DFT results

With ωB97X-D3(BJ), we obtain for gaseous SbHCl⁻ (singlet, anion of: chlorohydridoantimony) a zero-point energy of 0.173 eV. With ωB97X-D3(BJ), we obtain for gaseous AsCl2(OEt)⁺ (doublet, cation of: dichloro(ethoxy)arsine) (remark: the ion is at best metastable) a zero-point energy of 2.014 eV. With ωB97X-D3(BJ), we obtain for gaseous Fe(CO)3(NH3)⁻ (doublet, anion of: amminetricarbonyliron) a zero-point energy of 1.670 eV. Calculations on gaseous GaH3(OMe2)⁺ (doublet, cation of: (dimethyl ether)trihydridogallium) with ωB97X-D3(BJ) yield a zero-point energy of 2.729 eV. Calculations on gaseous Mo(NtBu)F (name: (tert-butylimido)fluoromolybdenum) with ωB97X-D3(BJ) yield a zero-point energy of 3.508 eV. Calculations on gaseous InH(NH2)2⁺ (doublet, cation of: diamidohydridoindium) with ωB97X-D3(BJ) yield a zero-point energy of 1.488 eV, a lowest harmonic wavenumber of 13 cm-1 and a highest harmonic wavenumber of 3720 cm-1. Calculations on gaseous TiCl(OMe)3⁻ (doublet, anion of: chlorotrimethoxotitanium) with ωB97X-D3(BJ) yield a zero-point energy of 3.375 eV. Calculations on gaseous ScOF (name: fluorooxoscandium) with ωB97X-D3(BJ) yield a zero-point energy of 0.112 eV. Calculations on gaseous AsCl2(OtBu) (name: (tert-butoxy)dichloroarsine) with ωB97X-D3(BJ) yield a zero-point energy of 3.537 eV. With ωB97X-D3(BJ), we obtain for gaseous GaH3(PH3)⁺ (doublet, in loosely held pieces, cation of: trihydrido(phosphine)gallium) a zero-point energy of 1.267 eV, a lowest harmonic wavenumber of 67 cm-1 and a highest harmonic wavenumber of 4202 cm-1. Calculations on gaseous VI2⁻ (quintet, anion of: vanadium diiodide) with ωB97X-D3(BJ) yield a zero-point energy of 0.031 eV. Calculations on gaseous MoCl2(CO) (name: carbonyldichloromolybdenum) with ωB97X-D3(BJ) (remark: a ground state's spin is unsure) yield a zero-point energy of 0.258 eV, a lowest harmonic wavenumber of 22 cm-1 and a highest harmonic wavenumber of 2156 cm-1. With ωB97X-D3(BJ), we obtain for gaseous AsOF2⁻ (singlet, anion of: difluorooxoarsenic) a zero-point energy of 0.181 eV. Calculations on gaseous CuCl(PMe3)⁺ (doublet, cation of: chloro(trimethylphosphine)copper) with ωB97X-D3(BJ) yield a zero-point energy of 3.175 eV. With ωB97X-D3(BJ), we obtain for gaseous MoCpH2⁺ (triplet, rearranged, cation of: (cyclopentadienyl)dihydridomolybdenum) a zero-point energy of 2.829 eV. With ωB97X-D3(BJ), we obtain for gaseous GeMe(NMe2)⁻ (doublet, anion of: (dimethylamido)(methyl)germanium) a zero-point energy of 3.165 eV. With ωB97X-D3(BJ), we obtain for gaseous SiH3SiH⁻ (doublet, anion of: silylsilylene) a zero-point energy of 0.819 eV, a lowest harmonic wavenumber of 198 cm-1 and a highest harmonic wavenumber of 2098 cm-1. With ωB97X-D3(BJ), we obtain for gaseous Si(CH2Ph)Cl3⁻ (doublet, anion of: (benzyl)trichlorosilane) a zero-point energy of 3.374 eV. With ωB97X-D3(BJ), we obtain for gaseous SnCl2(NH3) (name: amminedichlorotin) a zero-point energy of 1.100 eV, a lowest harmonic wavenumber of 20 cm-1 and a highest harmonic wavenumber of 3625 cm-1. Calculations on gaseous GaMe(OH)2⁺ (doublet, cation of: dihydroxo(methyl)gallium) with ωB97X-D3(BJ) yield a zero-point energy of 1.622 eV. With ωB97X-D3(BJ), we obtain for gaseous HONO⁻ (doublet, anion of: nitrous acid) a zero-point energy of 0.476 eV. Calculations on gaseous SiH2(SiMe3)⁻ (singlet, anion of: dihydrido(trimethylsilyl)silicon) with ωB97X-D3(BJ) yield a zero-point energy of 3.408 eV. With ωB97X-D3(BJ), we obtain for gaseous CFClI2⁻ (doublet, anion of: chlorofluorodiiodomethane) a zero-point energy of 0.205 eV, a lowest harmonic wavenumber of 45 cm-1 and a highest harmonic wavenumber of 1043 cm-1. With ωB97X-D3(BJ), we obtain for gaseous PhPO3H2⁺ (doublet, cation of: phenylphosphonic acid) a zero-point energy of 3.361 eV. Calculations on gaseous GeCl3(StBu)⁻ (doublet, anion of: (tert-butanethiolato)trichlorogermane) with ωB97X-D3(BJ) yield a zero-point energy of 3.477 eV. Calculations on gaseous SiH(OH) (name: hydrido(hydroxo)silicon) with ωB97X-D3(BJ) yield a zero-point energy of 0.574 eV. With ωB97X-D3(BJ), we obtain for gaseous AlEtCl⁻ (singlet, anion of: chloro(ethyl)aluminium) a zero-point energy of 1.750 eV. Calculations on gaseous GeCl3(OiPr)⁻ (doublet, anion of: trichloro(isopropoxy)germane) with ωB97X-D3(BJ) yield a zero-point energy of 2.771 eV. With ωB97X-D3(BJ), we obtain for gaseous GeMe2⁻ (doublet, anion of: dimethylgermanium) a zero-point energy of 1.908 eV. With ωB97X-D3(BJ), we obtain for gaseous SiH (name: silylidyne radical) a zero-point energy of 0.128 eV and a harmonic wavenumber of 2061 cm-1. Calculations on gaseous AlMe2(hfac)⁻ (doublet, anion of: (hexafluoroacetylacetonato)dimethylaluminium) with ωB97X-D3(BJ) yield a zero-point energy of 3.728 eV. With ωB97X-D3(BJ), we obtain for gaseous SiCl2(PMe3)⁻ (doublet, anion of: dichloro(trimethylphosphine)silicon) a zero-point energy of 3.194 eV.